Calculated properties

crystal; space group; system; method; remark; top zone-centre optical mode [1/cm]
Pu (plutonium); Fddd; +3.6% (010) biaxial strain; LDA+SOC; "doubtful: it relaxed to a cell whose proportions differ from the given one's by over 8%; without LO-TO splitting"; 151